DFT results

glassy InGaZnO4, reaction Ga-O + H2 → Ga-H + H-O of one molecule with one Ga-O bond, at one 1.86 Å bond picked as typical, with the attacked Ga bonded to 4 O, and the leaving O to 2 Ga, 1 Zn and 1 In at angles of 83°, 98° and 116° to the bond
functional: PBE0-D3(BJ) on r²SCAN+rVV10 geometries
remark: a learned potential made the glass
calculated gap of the cell at Γ (before the molecule comes): 3.24 eV
calculated gap of the cell at Γ (with the molecule beside it, before it reacts): 3.33 eV